r²SCAN+rVV10 gives ZnIn3As3Se [R3m] a density ρ of 5.54 g/cm3, an energy above the convex hull of competing phases of 38 meV atom⁻¹ and an atomization energy per atom of 3.13 eV atom⁻¹.
r2SCAN gives Pb12O17 [P1] a dominant facet family's share of the equilibrium crystal shape (ECS) area of 34 %.
r2SCAN gives Y2HfS5 [C2/m] a density ρ of 4.15 g/cm3, an energy above the convex hull of competing phases of 43 meV atom⁻¹ and an atomization energy per atom of 5.81 eV atom⁻¹.
r²SCAN+rVV10 predicts that SrIn2Se4 [Pnma] has a total magnetic moment per atom of 0.00 μB per atom.
HSE06 gives Cu4TiS4 [I-42m] a cell volume per atom of 17.7 Å3/atom.
PBEsol gives Ta2RuAu [P4/nmm] a shear modulus G of 83 GPa and a Young's modulus (Y) of 223 GPa.
r2SCAN gives YCu6O8Cl [Fm-3m] a shear modulus G of 55 GPa and a Young's modulus (Y) of 147 GPa.
r2SCAN predicts that the (201) surface of Fe2MnSi [P42/mmc] has a surface formation energy of 1.84 J m⁻².
r2SCAN predicts that Hf4Ta2TlB8Bi [Imm2] has a formation energy from the elements of -0.77 eV atom⁻¹.
r²SCAN+rVV10 gives Li2CaB4C4 [P2/c] a cell volume per atom of 9.2 Å3/atom.
r²SCAN+rVV10 gives a (210)-oriented surface of RaTiO3 [P4mm] an ionization potential (IP) of 5.13 eV.
HSE06 predicts that RbSn30MoSe32 [P1] has a computed VBM–CBM gap of 1.07 eV.